{"formula": "BaTiO3", "sg": "Pm", "case": "neutral Ba vacancy, 30-atom cell, from the pure elements", "xc": "RPBE", "remark": "doubtful: it includes the strain energy of another functional's geometry", "defect formation energy [eV]": 8.50}
{"formula": "Si₇C", "sg": "P1̄, triclinic", "case": "B_C center, 1-in-4 replacement", "xc": "WC", "remark": "doubtful: it includes the strain energy of another functional's geometry", "substitution energy [eV]": -0.77}
{"formula": "CaCo₂As₂(101) surface", "sg": "I4/mmm, tetragonal", "case": "t_film = 3.7 Å", "xc": "DFT (PBEsol)", "net moment [μB/atom]": 0.00}
{"formula": "3R-MoS₂", "sg": "R3m, rhombohedral", "case": "atomically thin sheet, 4 ML", "xc": "DFT-LDA", "theoretical band gap [eV]": 0.80}
{"formula": "Sn₂Si₂SO₇", "sg": "Cm, monoclinic", "xc": "r2SCAN meta-GGA", "lattice constant a [Å]": 9.094, "lattice constant b [Å]": 6.644, "lattice constant c [Å]": 6.152, "density [g/cm³]": 4.746, "mean distance to the nearest neighbour [Å]": 1.731, "mean distance from Sn to its 7 nearest neighbours [Å]": 2.238}
{"formula": "Al2PSb", "sg": "P3m1", "case": "(11-20) surface, 6.1 Å film", "xc": "DFT (PBEsol)", "mean distance to the nearest neighbour [Å]": 2.418, "distance between the film's outermost nuclei [Å]": 4.891, "shortest distance between two atoms [Å]": 2.319}
{"formula": "Ga₈Al₂AsP₃Sb₆", "sg": "P1, triclinic", "xc": "PET-MAD-S 1.6+D3(BJ) (machine-learned potential)", "bulk modulus [GPa]": 61}
{"formula": "GeSi₉", "sg": "Cm, monoclinic", "case": "neutral Ge_Si center (site 1 of 9), calculated in a cell of 30 atoms", "xc": "r2SCAN meta-GGA", "remark": "doubtful: the k-points may have missed a band edge, or a crossing of bands", "theoretical widest gap near the Fermi level [eV]": 0.888, "theoretical gap between filled and empty levels [eV]": 0.888}
{"formula": "Ga₃P₂As(112̄0) surface", "sg": "P3m1, trigonal", "case": "t_film = 3.9 Å", "xc": "DFT (PBEsol)", "surface energy [J/m2]": 0.64}
{"formula": "InGaAlAs₃", "sg": "Pmm2, orthorhombic", "case": "Sn_Al center, 1-in-4 replacement", "xc": "SevenNet-0 (machine-learned potential)", "substitution energy [eV]": 1.04}
{"formula": "ScAgP₂S₆", "sg": "P3̄1c, trigonal", "case": "atomically thin sheet, 1-layer slab", "xc": "DFT-LDA", "remark": "doubtful", "hole mass (harmonic mean over directions) [m_e]": 0.688}
{"formula": "Ti₃VCN", "sg": "Imm2, orthorhombic", "xc": "PET-OMAD-S (machine-learned potential)", "bulk modulus [GPa]": 170}
{"formula": "CdZn₄S₅", "sg": "I4̄m2, tetragonal", "xc": "PET-OMAD-S (machine-learned potential)", "lowest optical phonon at the zone centre (negative if imaginary) [cm⁻¹]": 51.68}
{"formula": "Ga₂SeS", "sg": "P3̄m1, trigonal", "case": "atomically thin sheet, 2 ML", "xc": "HSE06@PBE", "theoretical smallest direct gap [eV]": 2.620}
{"formula": "YInN₂", "sg": "P4/mmm, tetragonal", "xc": "PW91", "remark": "doubtful", "density of states within about 0.2 eV of the Fermi level [states/eV per atom]": 0.036}
{"formula": "CdHgZnS₃(010) surface", "sg": "Cm, monoclinic", "case": "t_film = 8.1 Å", "xc": "HSE06@PBE", "theoretical smallest direct gap [eV]": 2.349}